{"compound": "ordered Ga0.4Al0.6As", "space_group": "Cm, no. 8", "system": "V_Al (q = 0) (site 2 of 3), 30-atom cell, from the pure elements", "method": "DFT (LDA)", "remark": "doubtful: it includes the strain energy of another functional's geometry", "formation energy [eV]": 3.89}